## CH₃CH₂I* dissociation to CH₃CHI* + H* on O/Ru(0001) with 9.8 O atoms/nm², surface cell area 1.02 nm²
harmonic transition-state theory on r²SCAN+rVV10//rev-vdW-DF2 results
remark: the same calculation in rev-vdW-DF2 missed its lab check on clean surfaces' barriers; the layer rearranges into a higher form than its reference, and a lower one may exist; any barrier to entering the layer is left out
log10 of the reaction probability per collision from the gas (300 °C, if the layer doesn't block it): -2.4

## reaction Rh(MeCp)(chd)* → Rh(MeCp)* + chd* on Rh(100), chd: 1,3-cyclohexadiene
harmonic transition-state theory on optB88-vdW//rev-vdW-DF2 results
remark: the same calculation in rev-vdW-DF2 missed its lab check on barriers; the path may rise further; only an estimate, as no saddle converged
log10 of the reaction probability per collision from the gas (300 °C): 0.0

## reaction IrCp(CO)2* → IrCp(CO)* + CO* on Ir(111) precovered with 5.6 NH per nm², surface cell area 1.61 nm²
harmonic transition-state theory on optB88-vdW//rev-vdW-DF2 results
remark: the same calculation in rev-vdW-DF2 missed its lab check on clean surfaces' barriers; the layer has a lower arrangement that the search missed; counts from the reactant's rearranged layer; the top may be too high, as its layer is in a higher form than the reactant's; the search may have missed a lower arrangement of the layer; may be too fast, as any rise to the separated fragments isn't counted
log10 of the reaction probability per collision from the gas (300 °C, if the layer doesn't block it): 0.0

## the reaction AlH2(Cp)* → AlH(Cp)* + H* on Al/Ru-terminated RuAl(110)
harmonic transition-state theory on rev-vdW-DF2 results
remark: this method missed its lab check on barriers
log10 of the reaction probability per collision from the gas (300 °C): 0.0

## splitting of surface-bound Si₃H₈ into surface-bound SiH₃SiH₂SiH₂ and one hydrogen adatom on the Si termination of C54-TiSi₂(111) precovered with CH₃CH(CH₃)O at an areal density of 4.4 nm⁻², surface cell area 1.36 nm²
harmonic transition-state theory on r²SCAN+rVV10//rev-vdW-DF2 results
remark: the same calculation in rev-vdW-DF2 missed its lab check on clean surfaces' barriers; the layer has a lower arrangement that the search missed; the saddle has no imaginary mode on a rigid slab; the surface itself rearranges; counts from the reactant's rearranged layer; the top may be too high, as its layer is in a higher form than the reactant's; the search may have missed a lower arrangement of the layer; the barrier may be too low, as DFT didn't follow the whole path
log10 of the reaction probability per collision from the gas (300 °C, if the layer doesn't block it): -20.1

## reaction SiH3Cl* → SiH2Cl* + H* on Si-terminated MnP-type RhSi(011) (axes b < a < c) precovered with 4.4 PF3 per nm², surface cell area 1.58 nm²
harmonic transition-state theory on rev-vdW-DF2 results
remark: this method missed its lab check on clean surfaces' barriers; any barrier to entering the layer is left out
log10 of the reaction probability per collision from the gas (300 °C, if the layer doesn't block it): -3.3

## bond scission CH₃CH₂OH* → CH₂CH₂OH* + H* on Mo(110) bearing 1.1 coadsorbed toluene per nm², surface cell area 1.75 nm²
harmonic transition-state theory on RPBE//rev-vdW-DF2 results
remark: any barrier to entering the layer is left out
log10 of the reaction probability per collision from the gas (300 °C, if the layer doesn't block it): -11.6

## WOF₄(ads) → WOF₃(ads) + F(ads) on tetragonal WSi₂(112) (Si termination, F precoverage 14.5 nm⁻²), surface cell area 1.24 nm²
harmonic transition-state theory on optB88-vdW//rev-vdW-DF2 results
remark: the same calculation in rev-vdW-DF2 missed its lab check on clean surfaces' barriers; the layer has a lower arrangement that the search missed; the surface itself rearranges; the layer rearranges into a higher form than its reference, and a lower one may exist; may include a further rebuilding of the surface; may be too fast, as any rise to the separated fragments isn't counted
log10 of the reaction probability per collision from the gas (300 °C, if the layer doesn't block it): -16.6

## surface reaction Si₂H₆* → SiH₃SiH₂* + H* on CsCl-type RuSi (110), Ru/Si-terminated, carrying 13.4 O per nm² beforehand, surface cell area 0.97 nm²
harmonic transition-state theory on r²SCAN+rVV10//rev-vdW-DF2 results
remark: the same calculation in rev-vdW-DF2 missed its lab check on clean surfaces' barriers; the layer has a lower arrangement that the search missed; the saddle has no imaginary mode on a rigid slab; the surface itself rearranges; may include a further rebuilding of the surface; any barrier to entering the layer is left out; DFT didn't follow the whole path
log10 of the reaction probability per collision from the gas (300 °C, if the layer doesn't block it): -1.9

## Ta(CH₃)₃Cl₂* dissociation into Ta(CH₃)₃Cl* and Cl* on Al-terminated Al₃Ta(110) with 17.9 preadsorbed Ta atoms per nm², surface cell area 1.4 nm²
harmonic transition-state theory on optB88-vdW//rev-vdW-DF2 results
remark: the same calculation in rev-vdW-DF2 missed its lab check on clean surfaces' barriers; may be too fast, as any rise to the separated fragments isn't counted
log10 of the reaction probability per collision from the gas (300 °C): 0.0

## AlI₃(ad) → AlI₂(ad) + I(ad) on Al/Rh-terminated RhAl(110) precovered with 5.9 × 10¹⁴ Cl atoms/cm², surface cell area 1.01 nm²
harmonic transition-state theory on rev-vdW-DF2 results
remark: this method missed its lab check on clean surfaces' barriers; the saddle has no imaginary mode on a rigid slab; may be too fast, as any rise to the separated fragments isn't counted
log10 of the reaction probability per collision from the gas (300 °C, if the layer doesn't block it): 0.0

## elementary step Al(CH₃)₂Cl* → Al(CH₃)Cl* + CH₃* on the Al/Ni termination of NiAl(110) in the presence of 22.4 preadsorbed Ni atoms/nm², surface cell area 0.94 nm²
harmonic transition-state theory on RPBE//rev-vdW-DF2 results
remark: the surface itself rearranges; may be too fast, as any rise to the separated fragments isn't counted
log10 of the reaction probability per collision from the gas (300 °C): 0.0